Formula & Method & Remark & Result \\
\hline
cubic Pd(100)/orthorhombic LaInO3(100) & r²SCAN+rVV10 with HSE06 band edges & this method failed a lab check: a barrier's change between two metals on one substrate & n-type barrier height 1.81 eV; p-type barrier height 2.54 eV \\
cubic ThTe(110) deposited on cubic AlP(110) & r²SCAN+rVV10 & this method failed a lab check: work of separation & W_sep 1.51 J/m^2 \\